Relaxed structures from a DFT study of these cases:
- a C vacancy with added H near the interface of nitrided SiO2 on the polar faces of 4H-SiC
- a C vacancy near the interface of nitrided SiO2 on the polar faces of 4H-SiC

They can include metastable forms and reference structures, such as a clean host or a free molecule. Learned potentials proposed many of the starting structures, and made any amorphous part.

A periodic cell (C82H4N13O62Si122, charge -3), relaxed in r2SCAN:
283
Lattice="11.0972 0 0 -0.4268 11.089 0 -0.4669 -0.38 26.8402" pbc="T T T"
C 7.978 0.709 0.533
C 2.018 2.068 0.708
C 3.28 7.297 0.696
C 0.201 7.958 0.686
C 10.121 2.949 0.789
C 6.33 6.528 0.76
N 4.996 1.386 0.91
C 1.208 5.07 0.852
N 8.366 8.793 0.878
N 5.397 9.572 0.857
N 2.442 10.257 0.928
N 10.535 10.979 0.884
N 7.085 3.619 0.957
N 4.185 4.295 0.961
N 9.242 5.836 0.993
Si 9.72 1.141 1.31
Si 5.018 7.863 1.298
Si 1.988 8.56 1.339
Si 10.037 9.297 1.302
Si 7.095 10.012 1.263
Si 1.569 0.331 1.366
Si 6.671 1.913 1.352
Si 3.752 2.598 1.367
Si 0.756 3.346 1.425
Si 8.766 4.147 1.434
Si 5.833 4.786 1.442
Si 2.936 5.524 1.433
Si 8.04 7.086 1.413
Si 4.131 10.765 1.367
Si -0.166 6.261 1.47
C 1.569 0.387 3.238
C 9.671 1.142 3.196
C 6.701 1.865 3.23
C 3.706 2.601 3.248
C 4.985 7.783 3.2
C 1.986 8.505 3.222
C 10.117 9.247 3.2
C 7.12 10.037 3.178
C 4.135 10.741 3.241
C 0.738 3.348 3.276
C 8.822 4.098 3.288
C 5.847 4.839 3.297
C 2.876 5.574 3.288
C -0.127 6.298 3.308
C 7.971 7.066 3.275
Si 6.269 0.149 3.886
Si 3.281 0.878 3.895
Si 0.287 1.618 3.877
Si 8.397 2.362 3.891
Si 5.42 3.099 3.905
Si 2.446 3.838 3.918
Si 10.538 4.572 3.925
Si 7.548 5.337 3.932
Si 4.574 6.072 3.92
Si 1.583 6.795 3.919
Si 9.682 7.547 3.914
Si 6.691 8.306 3.875
Si 3.701 9.017 3.881
Si 0.714 9.745 3.879
Si 8.829 10.495 3.852
C 0.282 1.625 5.739
C 8.828 10.487 5.743
C 6.269 0.147 5.771
C 3.285 0.883 5.767
C 8.401 2.361 5.768
C 5.428 3.103 5.778
C 2.441 3.843 5.785
C 10.538 4.581 5.787
C 7.549 5.333 5.8
C 4.572 6.073 5.795
C 1.58 6.799 5.791
C 9.68 7.543 5.785
C 6.686 8.291 5.771
C 3.702 9.014 5.772
C 0.718 9.743 5.755
Si 1.565 0.388 6.379
Si 9.683 1.121 6.393
Si 6.7 1.866 6.426
Si 3.723 2.605 6.416
Si 0.725 3.343 6.405
Si 8.827 4.09 6.415
Si 5.843 4.831 6.438
Si 2.865 5.571 6.433
Si -0.133 6.312 6.423
Si 7.972 7.059 6.434
Si 4.981 7.798 6.443
Si 1.999 8.528 6.449
Si 10.113 9.265 6.419
Si 7.12 10.01 6.422
Si 4.128 10.74 6.438
C 1.547 0.405 8.201
C 9.679 1.115 8.251
C 6.705 1.87 8.3
C 3.736 2.61 8.27
C 0.725 3.35 8.261
C 8.824 4.093 8.274
C 5.841 4.829 8.313
C 2.869 5.568 8.296
C -0.139 6.312 8.285
C 7.974 7.053 8.313
C 4.979 7.793 8.32
C 1.993 8.523 8.317
C 10.115 9.261 8.29
C 7.122 10.004 8.3
C 4.133 10.744 8.304
Si -0.116 -0.096 8.931
Si 7.989 0.637 8.946
Si 2.028 2.086 8.876
Si 10.098 2.837 8.869
Si 7.129 3.595 8.947
Si 1.155 5.09 8.904
Si 9.264 5.808 8.943
Si 4.994 1.369 8.962
Si 4.132 4.324 8.965
Si 6.259 6.561 8.96
Si 3.262 7.295 8.993
Si 0.293 8.028 8.974
Si 8.414 8.785 8.957
Si 5.404 9.522 8.985
Si 2.375 10.294 9.014
C 2.065 2.026 10.699
C 10.103 2.825 10.71
C -0.07 -0.117 10.793
C 8.019 0.638 10.834
C 5.041 1.405 10.84
C 7.154 3.603 10.832
C 1.159 5.069 10.758
C 9.263 5.786 10.833
C 6.266 6.552 10.847
C 8.428 8.778 10.844
C 4.144 4.309 10.866
C 3.249 7.247 10.875
C 0.243 7.968 10.862
C 5.436 9.518 10.864
Si 1.97 0.012 11.225
Si 0.77 3.259 11.159
H 3.167 9.508 11.23
Si 9.784 1.113 11.429
Si 6.722 1.869 11.447
Si 8.88 4.051 11.433
Si 7.991 7.05 11.438
Si 3.687 2.555 11.466
Si 5.859 4.818 11.473
Si 2.841 5.535 11.485
Si -0.119 6.256 11.485
Si 4.956 7.782 11.486
Si 1.908 8.596 11.549
Si 10.155 9.293 11.471
Si 7.125 10.005 11.457
Si 4.029 10.797 11.522
C 0.751 3.285 12.888
C 9.749 1.16 13.331
C 6.703 1.877 13.326
C 8.005 7.049 13.31
C 3.687 2.583 13.404
C 8.912 4.043 13.353
C 5.904 4.824 13.389
C 2.829 5.491 13.429
C -0.127 6.236 13.44
C 4.967 7.725 13.418
C 10.136 9.303 13.408
C 7.132 10.008 13.357
C 1.954 8.461 13.465
C 4.147 10.714 13.456
C 1.568 0.423 13.899
Si 8.437 2.345 13.911
Si 2.218 3.723 13.898
Si -0.354 4.367 13.89
Si 7.663 5.316 13.912
Si 8.839 10.547 13.941
Si 6.266 0.147 13.966
Si 0.398 1.8 13.958
Si 5.425 3.113 13.978
Si 4.551 5.966 14.035
Si 9.693 7.574 13.953
Si 6.699 8.263 13.963
Si 3.676 8.98 13.96
Si 3.305 0.865 14.117
Si 1.567 6.711 14.088
Si 0.732 9.77 14.154
C 0.727 3.367 15.207
H 6.719 8.244 15.449
O 7.925 5.426 15.546
O 8.45 2.198 15.568
O 3.509 8.866 15.606
O 8.615 10.728 15.598
N 6.378 0.418 15.73
O 3.726 1.003 15.742
O 4.568 5.69 15.697
N 9.521 7.723 15.69
N 5.44 3.12 15.76
N 1.618 6.703 15.9
N 0.744 9.333 15.921
Si 7.999 0.759 16.185
Si 5.155 1.485 16.32
H 0.712 3.383 16.298
Si 2.141 8.346 16.303
Si 8.975 6.277 16.427
Si 5.017 4.495 16.707
Si -0.609 8.693 16.745
O 10.314 5.38 16.769
Si 0.592 6.178 17.192
O 8.013 0.878 17.781
O 3.907 3.924 17.812
O 6.095 5.161 17.752
O 8.216 6.744 17.761
O 0.003 7.59 17.798
O 2.613 8.289 17.849
O 9.738 9.603 17.882
O 5.036 1.565 17.961
Si 6.865 6.342 18.516
O 1.146 5.583 18.642
Si 4.025 2.589 18.726
O 5.957 7.679 18.688
O 0.284 0.61 18.818
O 2.562 1.924 18.926
Si 10.005 10.436 19.221
Si 7.649 0.39 19.256
Si 2.48 8.795 19.346
O 6.052 10.344 19.313
O 2.063 10.358 19.339
Si 1.744 0.692 19.519
Si 5.544 8.846 19.724
O 9.017 -0.232 19.827
O 7.412 5.826 19.952
Si 0.671 6.355 20.015
O 3.958 8.785 20.009
O 7.401 1.727 20.139
O 10.126 6.22 20.142
O 1.451 7.799 20.13
O 4.584 2.844 20.227
O -0.381 9.786 20.576
Si 8.785 5.526 20.748
O 8.908 3.895 20.862
O 1.451 0.837 21.132
O 6.242 8.457 21.13
Si 7.902 2.707 21.332
O 1.163 5.625 21.396
Si 5.105 2.626 21.728
Si 0.218 10.675 21.809
O 6.532 3.381 21.903
O 5.412 1.078 22.136
O 8.556 6.125 22.228
O 7.606 10.422 22.176
O 8.637 1.842 22.497
Si 6.604 9.207 22.493
O 10.538 0.08 22.753
O 3.976 3.126 22.761
O 1.257 9.912 22.798
Si 8.979 0.339 22.999
Si 1.269 5.781 22.991
O 5.301 9.814 23.227
O 2.317 6.929 23.436
Si 5.276 0.243 23.516
Si 7.714 6.605 23.494
O 7.314 8.157 23.452
O 1.818 4.381 23.561
O 6.384 5.697 23.668
O -0.12 6.13 23.73
O 3.718 0.229 23.87
Si 3.172 3.667 24.042
Si 2.029 10.367 24.154
O 8.639 0.022 24.569
O 4.572 7.321 24.646
O 6.151 0.868 24.747
O 4.187 4.686 24.781
Si 5.281 5.871 24.827
O 8.621 6.541 24.81
Si 2.976 7.527 24.779
O 2.566 9.065 24.919
O 1.495 0.141 25.112
O 2.639 2.532 25.06
Si 10.112 6.056 25.099
O -0.061 2.168 25.198
O 8.264 2.372 25.333
O 9.966 4.47 25.443
Si 7.603 0.867 25.512
Si 1.412 1.659 25.686
Si 9.725 2.915 25.822
O 2.533 6.708 26.11
O -0.295 7.156 26.107
O 6.11 5.897 26.2
H 0.791 4.702 26.603

A periodic cell (C82H4N13O62Si122, charge -2, net moment 1 μB), relaxed in r2SCAN:
283
Lattice="11.0972 0 0 -0.4268 11.089 0 -0.4669 -0.38 26.8402" pbc="T T T"
C 7.983 0.694 0.54
C 2.024 2.051 0.712
C 3.285 7.28 0.694
C 0.206 7.94 0.685
C 10.127 2.932 0.795
C 6.336 6.509 0.757
N 5.003 1.369 0.915
C 1.212 5.05 0.856
N 8.372 8.775 0.88
N 5.403 9.555 0.859
N 2.447 10.241 0.932
N 10.54 10.962 0.89
N 7.092 3.601 0.963
N 4.192 4.275 0.964
N 9.246 5.815 0.997
Si 9.727 1.125 1.313
Si 5.025 7.844 1.29
Si 1.992 8.542 1.336
Si 10.043 9.279 1.301
Si 7.101 9.995 1.26
Si 1.574 0.314 1.365
Si 6.677 1.896 1.355
Si 3.758 2.58 1.368
Si 0.762 3.326 1.429
Si 8.773 4.128 1.437
Si 5.84 4.768 1.441
Si 2.943 5.505 1.428
Si 8.046 7.067 1.41
Si 4.137 10.749 1.365
Si -0.163 6.241 1.468
C 1.575 0.369 3.243
C 9.68 1.124 3.207
C 6.709 1.849 3.236
C 4.992 7.763 3.195
C 1.99 8.486 3.222
C 10.122 9.229 3.204
C 7.128 10.019 3.178
C 4.141 10.724 3.242
C 3.712 2.582 3.253
C 0.744 3.326 3.286
C 8.829 4.079 3.296
C 5.854 4.819 3.3
C 2.882 5.552 3.286
C -0.124 6.277 3.309
C 7.978 7.047 3.277
Si 6.278 0.132 3.88
Si 3.285 0.86 3.896
Si 0.296 1.597 3.888
Si 8.405 2.343 3.897
Si 5.424 3.079 3.907
Si 2.453 3.818 3.92
Si 10.546 4.551 3.929
Si 7.554 5.319 3.931
Si 4.581 6.053 3.913
Si 1.588 6.771 3.906
Si 9.688 7.529 3.913
Si 6.698 8.289 3.868
Si 3.708 8.996 3.867
Si 0.719 9.728 3.877
Si 8.836 10.478 3.853
C 6.281 0.131 5.764
C 3.29 0.862 5.777
C 0.296 1.599 5.764
C 8.411 2.342 5.781
C 5.43 3.083 5.788
C 2.448 3.82 5.794
C 10.547 4.557 5.799
C 7.555 5.315 5.804
C 4.578 6.053 5.792
C 1.584 6.768 5.777
C 9.687 7.527 5.79
C 6.694 8.275 5.768
C 3.71 8.992 5.758
C 0.724 9.723 5.759
C 8.836 10.47 5.751
Si 1.579 0.358 6.402
Si 9.692 1.1 6.405
Si 6.706 1.848 6.425
Si 3.725 2.583 6.426
Si 0.736 3.32 6.418
Si 8.833 4.074 6.417
Si 5.848 4.814 6.434
Si 2.871 5.551 6.423
Si -0.127 6.293 6.418
Si 7.977 7.043 6.429
Si 4.989 7.778 6.426
Si 2.004 8.494 6.413
Si 10.12 9.25 6.421
Si 7.127 9.993 6.416
Si 4.145 10.719 6.413
C 1.574 0.355 8.254
C 9.693 1.095 8.277
C 6.707 1.856 8.306
C 3.732 2.586 8.295
C 0.739 3.321 8.289
C 8.828 4.081 8.281
C 5.844 4.815 8.314
C 2.876 5.548 8.293
C -0.135 6.296 8.286
C 7.978 7.041 8.313
C 4.987 7.775 8.307
C 1.995 8.469 8.266
C 10.12 9.253 8.304
C 7.126 9.991 8.303
C 4.152 10.716 8.27
Si 7.988 0.626 8.946
Si 2.036 2.044 8.91
Si 10.099 2.828 8.877
Si 7.131 3.586 8.947
Si 1.162 5.082 8.901
Si 9.268 5.801 8.941
Si -0.101 -0.115 8.959
Si 4.997 1.344 8.961
Si 4.136 4.313 8.961
Si 6.263 6.548 8.953
Si 3.273 7.277 8.964
Si 0.299 8.015 8.965
Si 8.413 8.773 8.951
Si 5.403 9.504 8.958
Si 2.419 10.192 8.958
H 2.888 10.85 10.394
C 10.093 2.834 10.724
C 7.994 0.643 10.839
C 2.052 2.016 10.765
C 7.15 3.614 10.838
C 1.161 5.092 10.758
C 9.269 5.805 10.837
C 6.262 6.558 10.844
C 8.401 8.786 10.842
C -0.102 -0.102 10.854
C 5.038 1.402 10.854
C 4.136 4.329 10.866
C 3.257 7.293 10.856
C 0.265 8.011 10.862
C 5.388 9.515 10.853
Si 0.751 3.299 11.165
Si 9.732 1.135 11.444
Si 8.875 4.072 11.44
Si 7.982 7.055 11.438
Si 1.979 8.725 11.447
Si 6.713 1.887 11.453
Si 3.704 2.58 11.47
Si 5.856 4.83 11.476
Si 2.835 5.572 11.483
Si -0.112 6.292 11.484
Si 4.949 7.783 11.481
Si 10.123 9.281 11.474
Si 7.095 10.015 11.459
Si 4.055 10.769 11.527
Si 1.716 0.229 11.562
C 0.738 3.327 12.891
C 9.727 1.181 13.345
C 6.695 1.898 13.332
C 7.993 7.067 13.309
C 3.687 2.614 13.396
C 8.905 4.064 13.364
C 5.899 4.843 13.397
C 2.821 5.519 13.429
C -0.132 6.262 13.445
C 4.957 7.741 13.413
C 1.952 8.502 13.41
C 10.114 9.319 13.403
C 7.112 10.021 13.355
C 4.151 10.736 13.44
C 1.572 0.432 13.615
Si 0.365 1.843 13.93
Si 8.418 2.371 13.931
Si 2.214 3.751 13.898
Si -0.366 4.397 13.901
Si 7.657 5.338 13.922
Si 3.665 9.001 13.939
Si 8.812 10.562 13.947
Si 6.26 0.172 13.969
Si 5.421 3.136 13.99
Si 4.544 5.984 14.044
Si 9.678 7.591 13.956
Si 6.686 8.276 13.967
Si 3.325 0.893 14.062
Si 1.563 6.758 14.069
Si 0.719 9.757 14.109
C 0.729 3.348 15.21
H 6.704 8.26 15.451
O 8.418 2.214 15.583
O 7.934 5.456 15.55
O 3.499 8.917 15.583
O 8.574 10.749 15.597
N 6.334 0.434 15.729
O 3.654 1.003 15.698
O 4.553 5.701 15.701
N 9.51 7.767 15.685
N 5.394 3.124 15.765
N 1.617 6.778 15.879
N 0.734 9.419 15.875
Si 7.955 0.776 16.2
Si 5.088 1.486 16.312
H 0.712 3.343 16.301
Si 2.134 8.416 16.293
Si 8.979 6.317 16.432
Si 5.005 4.51 16.721
O 10.335 5.433 16.742
Si -0.621 8.758 16.722
Si 0.6 6.244 17.181
O 6.106 5.174 17.734
O 7.971 0.884 17.79
O 3.906 3.946 17.833
O 8.22 6.771 17.765
O 0.013 7.663 17.765
O 2.592 8.387 17.836
O 4.955 1.55 17.942
O 9.737 9.663 17.86
Si 6.87 6.35 18.52
O 1.154 5.641 18.62
Si 4.006 2.607 18.747
O 5.956 7.681 18.695
O 0.287 0.639 18.826
O 2.531 1.979 18.967
Si 10.007 10.465 19.223
Si 7.638 0.397 19.276
O 6.047 10.346 19.33
Si 2.473 8.84 19.356
O 2.077 10.409 19.38
Si 1.732 0.731 19.558
Si 5.541 8.845 19.737
O 9.016 -0.216 19.826
O 7.423 5.814 19.942
Si 0.678 6.377 20.018
O 3.953 8.787 20.004
O 7.399 1.739 20.148
O 10.134 6.223 20.131
O 1.442 7.829 20.116
O 4.611 2.839 20.228
O -0.379 9.802 20.567
Si 8.795 5.528 20.75
O 8.918 3.898 20.876
O 6.233 8.448 21.141
O 1.421 0.863 21.163
Si 7.911 2.711 21.346
O 1.179 5.644 21.388
Si 5.118 2.623 21.738
Si 0.21 10.676 21.822
O 6.541 3.384 21.919
O 5.425 1.075 22.144
O 8.559 6.145 22.219
O 7.597 10.418 22.171
O 8.646 1.835 22.501
Si 6.6 9.203 22.503
O 10.528 0.052 22.771
O 3.978 3.117 22.758
O 1.262 9.908 22.792
Si 8.972 0.328 23.005
Si 1.279 5.779 22.989
O 5.298 9.81 23.238
O 2.328 6.922 23.438
Si 5.276 0.241 23.524
O 1.823 4.372 23.546
Si 7.717 6.605 23.495
O 7.315 8.157 23.463
O 6.388 5.695 23.664
O -0.114 6.119 23.726
O 3.716 0.23 23.865
Si 3.174 3.659 24.039
Si 2.033 10.359 24.151
O 8.626 0.007 24.571
O 4.58 7.313 24.664
O 6.144 0.864 24.761
O 4.189 4.679 24.778
Si 5.287 5.859 24.827
O 8.627 6.528 24.807
Si 2.984 7.52 24.782
O 2.575 9.059 24.916
O 1.499 0.129 25.114
O 2.637 2.529 25.062
Si 10.118 6.042 25.095
O -0.06 2.152 25.203
O 8.266 2.36 25.341
O 9.973 4.458 25.446
Si 7.6 0.857 25.517
Si 1.416 1.647 25.686
Si 9.729 2.902 25.824
O 2.529 6.7 26.11
O -0.292 7.139 26.109
O 6.12 5.871 26.201
H 0.791 4.676 26.607

A periodic cell (C82H4N13O62Si122, charge -2, net moment 1 μB), relaxed in r2SCAN:
283
Lattice="11.0972 0 0 -0.4268 11.089 0 -0.4669 -0.38 26.8402" pbc="T T T"
C 7.98 0.703 0.538
C 2.021 2.061 0.709
C 3.282 7.291 0.696
C 0.203 7.951 0.687
C 10.123 2.942 0.792
C 6.333 6.52 0.759
N 4.999 1.379 0.914
C 1.209 5.062 0.854
N 8.369 8.787 0.881
N 5.4 9.566 0.86
N 2.444 10.251 0.932
N 10.537 10.972 0.888
N 7.088 3.611 0.962
N 4.188 4.287 0.963
N 9.243 5.828 0.996
Si 9.723 1.135 1.31
Si 5.021 7.856 1.293
Si 1.989 8.553 1.338
Si 10.04 9.291 1.301
Si 7.097 10.006 1.261
Si 1.571 0.324 1.364
Si 6.674 1.905 1.353
Si 3.754 2.591 1.365
Si 0.758 3.337 1.424
Si 8.769 4.139 1.434
Si 5.836 4.779 1.44
Si 2.939 5.517 1.429
Si 8.043 7.079 1.411
Si 4.134 10.759 1.366
Si -0.165 6.253 1.468
C 1.572 0.38 3.241
C 9.675 1.134 3.203
C 6.704 1.858 3.235
C 4.987 7.775 3.199
C 1.987 8.498 3.224
C 10.119 9.241 3.204
C 7.123 10.03 3.181
C 4.137 10.734 3.243
C 3.708 2.593 3.25
C 0.74 3.338 3.28
C 8.824 4.09 3.292
C 5.85 4.831 3.298
C 2.878 5.565 3.287
C -0.126 6.29 3.309
C 7.974 7.059 3.277
Si 6.271 0.142 3.885
Si 3.283 0.871 3.894
Si 0.291 1.609 3.88
Si 8.401 2.354 3.892
Si 5.422 3.091 3.903
Si 2.449 3.83 3.914
Si 10.541 4.564 3.923
Si 7.551 5.33 3.928
Si 4.577 6.065 3.913
Si 1.585 6.786 3.911
Si 9.685 7.54 3.912
Si 6.693 8.299 3.871
Si 3.704 9.009 3.874
Si 0.716 9.739 3.878
Si 8.831 10.488 3.852
C 8.83 10.48 5.75
C 6.271 0.139 5.772
C 3.286 0.876 5.772
C 0.288 1.613 5.752
C 8.406 2.352 5.775
C 5.429 3.095 5.782
C 2.443 3.833 5.786
C 10.541 4.572 5.791
C 7.552 5.326 5.801
C 4.575 6.065 5.793
C 1.582 6.787 5.785
C 9.683 7.538 5.789
C 6.688 8.284 5.771
C 3.705 9.006 5.77
C 0.721 9.736 5.761
Si 1.573 0.376 6.391
Si 9.687 1.111 6.397
Si 6.702 1.858 6.422
Si 3.724 2.598 6.413
Si 0.729 3.334 6.404
Si 8.83 4.084 6.411
Si 5.846 4.825 6.431
Si 2.868 5.562 6.42
Si -0.13 6.304 6.415
Si 7.974 7.053 6.428
Si 4.984 7.79 6.433
Si 2.001 8.515 6.434
Si 10.116 9.26 6.419
Si 7.12 10.002 6.418
Si 4.129 10.732 6.432
C 1.561 0.39 8.227
C 9.686 1.104 8.266
C 6.706 1.865 8.302
C 3.736 2.603 8.277
C 0.73 3.341 8.269
C 8.826 4.088 8.276
C 5.846 4.825 8.312
C 2.872 5.556 8.289
C -0.138 6.306 8.284
C 7.977 7.049 8.312
C 4.981 7.785 8.317
C 1.994 8.5 8.298
C 10.119 9.26 8.301
C 7.118 9.997 8.304
C 4.131 10.737 8.302
Si -0.101 -0.1 8.942
Si 7.988 0.63 8.941
Si 2.031 2.078 8.876
Si 10.097 2.834 8.868
Si 7.131 3.591 8.942
Si 1.159 5.088 8.895
Si 9.266 5.805 8.936
Si 4.995 1.36 8.953
Si 4.139 4.32 8.954
Si 6.264 6.557 8.953
Si 3.267 7.28 8.966
Si 0.299 8.021 8.956
Si 8.412 8.782 8.95
Si 5.392 9.517 8.975
Si 2.378 10.255 9.027
C 2.062 2.07 10.719
C 10.098 2.828 10.714
C -0.043 -0.104 10.828
C 8.012 0.634 10.834
C 5.033 1.401 10.835
C 7.153 3.604 10.833
C 1.162 5.083 10.754
C 9.27 5.795 10.834
C 6.273 6.557 10.844
C 8.421 8.788 10.842
C 4.155 4.314 10.86
C 3.271 7.215 10.861
C 0.268 7.989 10.859
C 5.379 9.523 10.863
Si 0.752 3.296 11.156
Si 1.886 0.26 11.41
Si 9.767 1.121 11.433
Si 6.719 1.871 11.446
Si 8.877 4.057 11.435
Si 7.994 7.055 11.437
H 3.016 9.543 11.438
Si 3.71 2.578 11.46
Si 5.868 4.824 11.474
Si 2.848 5.514 11.487
Si -0.118 6.26 11.488
Si 4.963 7.776 11.485
Si 1.97 8.443 11.538
Si 10.152 9.297 11.474
Si 7.099 10.009 11.457
Si 4 10.819 11.54
C 0.749 3.302 12.884
C 9.743 1.161 13.333
C 6.702 1.879 13.325
C 8.005 7.052 13.307
C 3.697 2.593 13.389
C 8.912 4.045 13.357
C 5.909 4.828 13.393
C 2.83 5.487 13.434
C -0.126 6.235 13.448
C 4.968 7.722 13.415
C 1.959 8.442 13.444
C 10.13 9.303 13.399
C 7.125 10.007 13.354
C 4.164 10.715 13.454
C 1.598 0.406 13.631
Si 0.389 1.804 13.916
Si 8.43 2.349 13.919
Si 2.223 3.72 13.898
Si -0.36 4.364 13.899
Si 7.667 5.322 13.918
Si 8.826 10.548 13.943
Si 6.271 0.152 13.973
Si 5.431 3.119 13.984
Si 4.555 5.964 14.043
Si 9.689 7.575 13.955
Si 6.699 8.263 13.966
Si 3.684 8.98 13.952
Si 3.334 0.871 14.067
Si 1.567 6.704 14.101
Si 0.732 9.746 14.102
C 0.737 3.321 15.204
O 7.94 5.44 15.546
H 6.715 8.246 15.45
O 8.434 2.2 15.57
O 3.505 8.889 15.591
O 8.59 10.736 15.593
N 6.35 0.424 15.73
O 3.673 1 15.703
O 4.565 5.691 15.699
N 9.52 7.749 15.683
N 5.411 3.115 15.761
N 1.623 6.739 15.897
N 0.747 9.386 15.872
Si 7.973 0.765 16.195
Si 5.107 1.479 16.313
H 0.722 3.314 16.294
Si 2.139 8.386 16.3
Si 8.982 6.302 16.432
Si 5.015 4.499 16.718
Si -0.61 8.739 16.721
O 10.331 5.412 16.753
Si 0.597 6.218 17.197
O 6.109 5.166 17.738
O 7.99 0.88 17.786
O 3.911 3.934 17.824
O 8.217 6.765 17.758
O 0.015 7.642 17.769
O 2.598 8.354 17.842
O 4.975 1.547 17.945
O 9.754 9.652 17.856
Si 6.868 6.349 18.519
O 1.15 5.622 18.637
Si 4.011 2.597 18.741
O 5.952 7.679 18.69
O 0.28 0.638 18.83
O 2.538 1.963 18.953
Si 10.008 10.455 19.221
Si 7.642 0.39 19.267
O 6.043 10.347 19.316
Si 2.473 8.829 19.355
O 2.066 10.395 19.358
Si 1.732 0.722 19.548
Si 5.539 8.847 19.73
O 9.011 -0.243 19.819
O 7.422 5.824 19.945
Si 0.676 6.371 20.027
O 3.952 8.791 20.005
O 7.408 1.731 20.143
O 10.132 6.227 20.136
O 1.444 7.822 20.122
O 4.604 2.836 20.226
O -0.377 9.797 20.567
Si 8.792 5.528 20.751
O 8.916 3.897 20.864
O 6.236 8.456 21.134
O 1.434 0.853 21.156
Si 7.911 2.71 21.339
O 1.174 5.639 21.398
Si 5.116 2.624 21.735
Si 0.213 10.674 21.819
O 6.541 3.383 21.908
O 5.422 1.077 22.142
O 8.56 6.132 22.225
O 7.595 10.427 22.172
O 8.648 1.841 22.498
Si 6.601 9.207 22.497
O 10.529 0.058 22.763
O 3.98 3.124 22.758
O 1.259 9.906 22.796
Si 8.973 0.334 23.002
Si 1.278 5.782 22.996
O 5.298 9.811 23.235
O 2.327 6.928 23.44
Si 5.275 0.242 23.521
Si 7.718 6.608 23.494
O 7.32 8.161 23.452
O 1.823 4.378 23.556
O 6.387 5.7 23.665
O -0.114 6.127 23.731
O 3.715 0.231 23.864
Si 3.176 3.664 24.041
Si 2.031 10.363 24.153
O 8.63 0.015 24.57
O 4.579 7.319 24.663
O 6.145 0.866 24.757
O 4.191 4.683 24.781
Si 5.286 5.867 24.828
O 8.625 6.539 24.81
Si 2.983 7.527 24.784
O 2.572 9.064 24.921
O 1.497 0.136 25.113
O 2.641 2.531 25.061
Si 10.115 6.052 25.098
O -0.06 2.163 25.2
O 8.264 2.367 25.337
O 9.968 4.467 25.447
Si 7.599 0.863 25.514
Si 1.415 1.654 25.683
Si 9.726 2.91 25.821
O 2.529 6.707 26.112
O -0.294 7.149 26.11
O 6.118 5.883 26.202
H 0.791 4.692 26.605
